Computed values

r2SCAN gives PtCuO$_{2}$ [R$\bar{3}$m] a DOS near E$_{F}$ (about ±0.2 eV) of 0.826 states/eV per atom.
MACE-MPA-0 (machine-learned potential) predicts that BaSr$_{2}$CdSb$_{2}$O [I4mm] has an enthalpy of formation of -1.27 eV per atom.
LDA gives C$_{10}$H$_{10}$F$_{6}$IN$_{2}$P [C2/m] ((100) in-plane biaxial strain of -1%) a calculated minimum direct energy gap of 3.378 eV.
HSE06 gives Cd$_{3}$Sn$_{2}$Se$_{2}$Te$_{3}$ [C2/m] ((001) in-plane biaxial strain of +0.75%) an atomic volume of 28.2 Å^3/atom.